Computed values

According to r²SCAN, Ag6Te2Se in C2/m (remark: has imaginary modes; without LO-TO splitting) has a top zone-centre optical mode of 154 cm-1.

At the r²SCAN level, SrGe6N8 in Imm2 (remark: without LO-TO splitting) shows a top zone-centre optical mode of 901 cm-1.

According to r²SCAN, Bi2Ge3O9 in P6_3/m (remark: without LO-TO splitting) has a top zone-centre optical mode of 888 cm-1.

According to r2SCAN+U, Ni2GeO4 in Fd-3m (remark: without LO-TO splitting) has a top zone-centre optical mode of 756 cm-1.